compound & symmetry & case & method & ΔE$_{sub}$ [eV] \\
\hline
MgMnS$_{3}$ & R$\bar{3}$, no. 148 & Cr substituting for Mn (Cr$_{\mathrm{Mn}}$), sublattice concentration 1/6 & DFT (PBEsol) & 0.23 \\